Hf4AlSi (space group I422), (001) surface by r²SCAN+rVV10 → surface energy per unit area 2.44 J m-2
hexagonal Mg2Ge3O8 (space group P6_3mc) by hybrid DFT (HSE06) → calculated E_gap 4.76 eV